Computed values

Task: estimate the SCAN+rVV10 result for NaAlSe2 [I-42d].
Answer: hole mass (harmonic mean over directions) 0.638 m_e

Task: estimate the r2SCAN meta-GGA result for Ge$_{2}$O$_{6}$Sn$_{3}$Zn [P4mm].
Answer: hole mass (harmonic mean over directions) 1.311 m_e

Q: What does r²SCAN+D3(BJ) give for C5H12O4 [I-4] (at 2 GPa)?
A: The hole mass (harmonic mean over directions) is 2.400 m_e.

Q: What does r²SCAN+D3(BJ) give for CO$_{14}$ [R$\bar{3}$m] (remark: doubtful)?
A: The hole mass (harmonic mean over directions) is 7.713 m_e.

Q: What does DFT (PBEsol) give for scheelite-type GeO$_{4}$Zr ((001) in-plane biaxial strain of -0.5%) (remark: doubtful)?
A: The hole mass (harmonic mean over directions) is 1.447 m_e.

Q: What does r2SCAN meta-GGA give for Ba$_{2}$SrCaS$_{4}$ (barium strontium calcium sulfide) [Imma]?
A: The hole mass (harmonic mean over directions) is 0.585 m_e and the energy relative to the P2/m order is 0.133 meV/atom.

Task: estimate the GLLB-SC result for SrTiO$_{3}$ (strontium titanium oxide) [P4mm] (in the BaTiO$_{3}$ lattice) (remark: doubtful).
Answer: hole mass (harmonic mean over directions) 1.705 m_e

Task: estimate the WC result for LiNbFeSn [F-43m].
Answer: hole mass (harmonic mean over directions) 0.892 m_e

Q: What does r²SCAN+D3(BJ) give for C5H8N4O4 [Cc]?
A: The hole mass (harmonic mean over directions) is 3.441 m_e.

Q: What does DFT-LDA give for C$_{8}$H$_{6}$N$_{2}$S$_{6}$ [P2$_{1}$/c] (at 2 GPa)?
A: The hole mass (harmonic mean over directions) is 0.914 m_e.

Q: What does PBEsol+D3 give for GaAl$_{3}$P$_{4}$ (gallium aluminum phosphide) [Amm2]?
A: The hole mass (harmonic mean over directions) is 0.301 m_e.

Task: estimate the r2SCAN meta-GGA result for Pb2Zn3STe4 [R3m].
Answer: hole mass (harmonic mean over directions) 0.335 m_e

Q: What does TASK give for LiMgBN2 [I-4m2]?
A: The hole mass (harmonic mean over directions) is 1.242 m_e.

Q: What does mTASK give for C$_{26}$H$_{26}$S$_{2}$ [P$\bar{1}$] (at 3 GPa) (remark: doubtful)?
A: The hole mass (harmonic mean over directions) is 1.320 m_e.

Task: estimate the MS2 result for Ca$_{2}$O$_{6}$SbSc [P4/mmm] (remark: doubtful).
Answer: hole mass (harmonic mean over directions) 1.366 m_e

Q: What does DFT (PBEsol) give for BaCr2O5 [Pmmn] (remark: doubtful: the gap is so narrow that the bands may be inverted)?
A: The hole mass (harmonic mean over directions) is 0.974 m_e.

Q: What does DFT (PBEsol) give for ScAgSn2Se4 [P1] (remark: doubtful: the gap is so narrow that the bands may be inverted)?
A: The hole mass (harmonic mean over directions) is 0.261 m_e.

Q: What does AK13 give for C7H6N4Se3 [P-1] (on the lattice of C7H6N4S3)?
A: The hole mass (harmonic mean over directions) is 3.675 m_e.

Task: estimate the r2SCAN meta-GGA result for BaLuAgS2Te [Cmcm] (remark: doubtful).
Answer: hole mass (harmonic mean over directions) 0.476 m_e

Task: estimate the DFT (PBEsol) result for MgO$_{6}$PbTaY [F$\bar{4}$3m] (remark: doubtful).
Answer: hole mass (harmonic mean over directions) 1.320 m_e

Q: What does r²SCAN+D3(BJ) give for C18H12N4 [P-1] (+3% biaxial strain in the (001) plane) (remark: doubtful)?
A: The hole mass (harmonic mean over directions) is 0.978 m_e.

Q: What does r²SCAN+D3(BJ) give for S$_{5}$Sb$_{8}$SeTe$_{6}$ [Pm] (remark: doubtful: the gap is so narrow that the bands may be inverted)?
A: The hole mass (harmonic mean over directions) is 0.255 m_e.

Q: What does DFT (PBEsol) give for Sr2Nb2O7 [Cmc21] (-1.5% biaxial strain in the (001) plane) (remark: doubtful)?
A: The hole mass (harmonic mean over directions) is 1.999 m_e.

Task: estimate the DFT (PBEsol) result for CdSb$_{4}$Sc$_{4}$Se [R3m] (remark: doubtful).
Answer: hole mass (harmonic mean over directions) 1.446 m_e

Q: What does HSE06+D3(BJ) give for C$_{12}$H$_{10}$Cl$_{2}$HgN$_{2}$O$_{4}$ [P$\bar{1}$] (at 1 GPa) (remark: doubtful)?
A: The hole mass (harmonic mean over directions) is 1.750 m_e.

Q: What does DFT (PBEsol) give for Be$_{4}$CdS$_{3}$Te$_{2}$ [Imm2] (shear strain of +1.12% between the [001] and [100] directions)?
A: The hole mass (harmonic mean over directions) is 0.433 m_e, the energy relative to the unstrained cell is 0.352 meV/atom and the shear stress is 0.530 GPa.

Task: estimate the HISS result for MnSiTe$_{4}$Tl$_{2}$ [I$\bar{4}$2m].
Answer: hole mass (harmonic mean over directions) 0.520 m_e and largest spin moment on one atom 4.683 μB

Task: estimate the PBEsol+D3(BJ) result for LuBiO3 [R3c] (remark: doubtful).
Answer: hole mass (harmonic mean over directions) 2.173 m_e

Task: estimate the HLE17 result for LaAuO2 [Pnnm].
Answer: hole mass (harmonic mean over directions) 1.275 m_e

Q: What does r²SCAN+D3(BJ) give for HfZrPtS6 [P3m1] (remark: doubtful)?
A: The hole mass (harmonic mean over directions) is 0.988 m_e.

Q: What does r2SCAN meta-GGA give for BrH$_{3}$Pb [Cmc2$_{1}$]?
A: The hole mass (harmonic mean over directions) is 1.299 m_e.

Q: What does r2SCAN meta-GGA give for orthorhombic O$_{3}$SnSr [Pnma] (shear strain of +1.8% between the [001] and [010] directions)?
A: The hole mass (harmonic mean over directions) is 1.866 m_e, the energy relative to the unstrained cell is 1.195 meV/atom and the shear stress is 1.605 GPa.